{"compound": "Co-Sn-Al compound Co6Sn5Al", "space_group": "No. 65", "system": "ε_biax = +3.6% in the (010) plane", "method": "HSE06", "magnetic moment [Bohr magnetons per atom]": 0.49}
{"compound": "NiCrF5", "space_group": "C2/c", "method": "AK13", "magnetic moment [Bohr magnetons per atom]": 0.71}
{"compound": "CsCl-type CoSi", "space_group": "Pm-3m", "system": "spins ferromagnetic", "method": "PBEsol", "magnetic moment [Bohr magnetons per atom]": 0.26}
{"compound": "calcium chromium chloride (CaCrCl6)", "space_group": "No. 148", "method": "r²SCAN+rVV10", "magnetic moment [Bohr magnetons per atom]": 0.25}
{"compound": "Mn3Ge", "space_group": "P63/mmc", "system": "at 16 GPa", "method": "PBEsol", "magnetic moment [Bohr magnetons per atom]": 0.98, "experimental value": "Mn3Ge (D0_22, I4/mmm) at ambient pressure: saturation moment per atom 0.23 μB (298 K, composition Mn3.4Ge)"}
{"compound": "V2Sn3Se10", "space_group": "P-3m1", "method": "HSE06+D3(BJ)", "magnetic moment [Bohr magnetons per atom]": 0.13}
{"compound": "Fe-Cu-Co compound Fe3Cu2Co2", "space_group": "No. 12", "system": "in the Ru3Cu2Co2 lattice", "method": "LDA", "magnetic moment [Bohr magnetons per atom]": 1.56}
{"compound": "Co6PtPd", "space_group": "P4/mmm", "system": "+3.6% uniaxial strain along [110], other dimensions held", "method": "PBEsol+SOC", "magnetic moment [Bohr magnetons per atom]": 1.40}
{"compound": "Fe-Pt compound Fe9Pt", "space_group": "No. 187", "system": "in the Ru9Pt lattice", "method": "PBEsol", "magnetic moment [Bohr magnetons per atom]": 2.46}
{"compound": "Mn2SSe2", "space_group": "No. 166", "method": "r²SCAN+rVV10", "magnetic moment [Bohr magnetons per atom]": 1.60}
{"compound": "Cs2InCrI6", "space_group": "Fm-3m", "method": "LDA", "remark": "not the ground state", "magnetic moment [Bohr magnetons per atom]": 0.30}
{"compound": "cubic BaVO3", "method": "SCAN", "magnetic moment [Bohr magnetons per atom]": 0.20}